At the optB88-vdW//rev-vdW-DF2 level, the surface reaction N2H4(ads) + Cl(ads) → NH2NH(ads) + HCl(ads) on Mo(321) (remark: the same calculation in rev-vdW-DF2 missed its lab check; only an estimate, as no saddle converged) shows a reaction barrier referenced to the separately adsorbed reactants of 2.02 eV.
According to optB88-vdW//rev-vdW-DF2, the reaction cyclo[CCHCHCH(O)CHCH]* + O* → cyclo[CCCHCH(O)CHCH]* + OH* on Ru(10-15) (remark: the same calculation in rev-vdW-DF2 missed its lab check) has a reaction barrier referenced to the separately adsorbed reactants of 1.66 eV.